Simulation summary

Calculations on triclinic CsNb₃O₈ in P-1 with HSE06 yield a net spin moment of 0.00 μ_B/atom.
With r²SCAN, we obtain for a neutral Hf vacancy in ScHf7Pt8Ge8 in F-43m a change in total supercell magnetisation on introducing a vacancy of 0.00 μB.
Calculations on tetragonal Cs₃Cu₂AlSn₂S₈ in P422 with HSE06 yield a mean atomic volume of 30.7 Å³ per atom.
Calculations on triclinic Mg₄ZnO₅ in P-1 with r²SCAN yield a net spin moment of 0.00 μ_B/atom.
With r²SCAN, we obtain for monoclinic LiLaCo₂O₅ in P2₁/m a net spin moment of 0.00 μ_B/atom.
With r2SCANh, we obtain for tetragonal TlSr₂Nb₃O₁₀ in P4/mmm an E_form of -2.93 eV atom⁻¹.
With r²SCAN, we obtain for cubic Tl₃YO₆ in Ia-3 an E_form of -1.52 eV atom⁻¹.
Calculations on orthorhombic CaIrIn₄ in Pmma (element: Ir) with r²SCAN yield a surface energy for the energetically favored orientation and termination of 0.79 J m⁻² and an iridium share of the lowest-energy facet viewed down the surface normal of 7 %.